Simulation summary

r2SCAN run on NaPb (I4₁/acd, no. 142) finished: EFG tensor eigenvalue V_zz for Pb = 17.8 ×10²¹ V/m², η_Q(Pb) = 0.81
r2SCAN run on SrPmAgS₃ (P2₁/m, no. 11) finished: electron effective mass along [010] = 0.33 mₑ, m_e* at 3° from a = 0.42 mₑ, electron effective mass at 3° from the normal to the ab plane = 2.8 mₑ
r2SCAN+rVV10 run on ordered SnTe₀.₅S₀.₅ (R3̄m, no. 166) (remark: metallic, and in good metals electrons carry most of the heat) finished: ratio of bulk to shear moduli (K/G) = 1.68, compressional wave velocity = 3.98 km/s, shear-wave speed c_s = 2.29 km/s, v_m = 2.54 km/s, Debye temperature (Θ_D) = 250 K, κ_ph,min = 0.52 W m⁻¹ K⁻¹
r2SCAN run on Ta2FeNiSn2 (I-42d), 57Fe Mössbauer spectrum finished: Fe isomer shift relative to α-Fe = -0.15 mm/s, quadrupole splitting (QS) at the Fe site = 0.13 mm/s, EFG tensor eigenvalue V_zz for Fe = 0.79 ×10²¹ V/m², η_Q(Fe) = 0.00
r2SCAN+rVV10 run on La3ZnN (Pm-3m) finished: Bader partial charge averaged over La sites = 1.16 e, Bader partial charge averaged over Zn sites = -1.63 e, Bader partial charge averaged over N sites = -1.86 e
r2SCAN run on V₂GaSn₂ (Cmce, no. 64) finished: V–Ga nearest-neighbor distance = 2.58 Å, V–Sn nearest-neighbor distance = 2.77 Å
r2SCAN+rVV10 run on TlIBr₃ (P1̄, no. 2) finished: formation energy from the elements = -0.38 eV/atom
r2SCAN run on MgAgZn₄ (F4̄3m, no. 216) finished: EFG tensor eigenvalue V_zz for Mg = 0.00 ×10²¹ V/m², EFG tensor eigenvalue V_zz for Ag = 0.00 ×10²¹ V/m², EFG tensor eigenvalue V_zz for Zn = -2.83 ×10²¹ V/m², η_Q(Zn) = 0.00, Zn quadrupolar coupling magnitude = 8.34 MHz, highest Zn NQR frequency = 2.50 MHz
r2SCAN run on Cu₁₅AuZn₄ (P4/mmm, no. 123) finished: Bader partial charge averaged over Cu sites = -0.02 e, Bader partial charge averaged over Au sites = -0.60 e, Bader partial charge averaged over Zn sites = 0.23 e
r2SCAN run on NdDyS₃ (Pnma, no. 62) finished: electron effective mass m* = 0.40 mₑ
r2SCAN run on Sc₈C₃OS₄ (R3̄m, no. 166) finished: plasma energy ħω_p = 3.80 eV, root-mean-square Fermi velocity = 5.95 ×10⁵ m/s, λ × ρ_0 = 20.7 ×10⁻¹⁶ Ω m², smallest principal plasma frequency = 3.54 eV, ω_p,max = 3.92 eV, product of bulk resistivity and mean free path (ρ_0λ) along the optimal axis = 19.9 ×10⁻¹⁶ Ω m²
HSE06 run on Ba₂Cu₂S₃ (C2/m, no. 12) finished: theoretical minimum vertical gap between the valence and conduction bands = 1.98 eV, theoretical band gap in the presence of spin-orbit coupling = 1.49 eV